The (010) facet of InSbTe4 (C2/m, monoclinic) (8.6 Å slab) was studied in r2SCAN meta-GGA (remark: doubtful: it includes the strain energy of another functional's geometry), where its surface energy equals 0.24 J/m².

Within DFT (PBEsol), the (001) facet of antiferroelectric KCN (5.3 Å slab) is found to have a surface energy of 0.29 J/m².